DFT results

We ran r²SCAN and r²SCAN+rVV10 on W₂SeS₃ in Pm (remark: signs depend on the cell's orientation) and found that its r33 is -0.83 pm/V, its r21 is 0.54 pm/V, its r62 is 0.54 pm/V, its r11 is -0.50 pm/V, its r42 is 0.06 pm/V and its r51 is 0.05 pm/V.
We ran r²SCAN on W₇Mo in Im3̄m and found that its 1D u_rms(W) at 298 K is 0.046 angstrom and its 1D u_rms(Mo) at 298 K is 0.047 angstrom.
When K₂FeP₂S₆ in P2₁/c is calculated with r²SCAN and HSE06, the low-frequency dielectric constant is 8.8.
When chalcopyrite MgSnSb₂ is calculated with r²SCAN, the Fröhlich binding energy for holes is 3 meV and the large-polaron binding energy for electrons is 2 meV.